First-principles data

[r²SCAN, averaged at 300 K] BiInO3 [Pnma]: direction-averaged hole mass = 3.38 mₑ
[r²SCAN] CaFe2O4-type La₂BaO₄: theoretical density = 6.34 g/cc, ΔE vs. competing phases = -13 meV per atom, energy of cohesion = 6.47 eV/atom